DFT results

Crystal & Space group & System & Theory & Result \\
\hline
AlGa$_{3}$O$_{6}$ & Cm, monoclinic & shear strain of +0.75% between the [100] and [010] directions & GFN1-xTB (tight binding) & strain energy per atom 0.149 meV atom⁻¹; σ$_{shear}$ 0.583 GPa \\
Ti$_{2}$SrBaO$_{6}$ & P4/mmm, tetragonal & uniaxial strain ∥ [001]: -0.8% & DFT-PBE & lattice parameter along the a axis 3.992 Å; cell parameter along the c axis 7.900 Å; density ρ 5.497 g/cm^3; average distance from each atom to its closest neighbor 2.139 Å; shortest center-to-vertex distance in the Ti coordination polyhedron 1.936 Å; distance from titanium to the furthest atom in its first coordination sphere 2.014 Å \\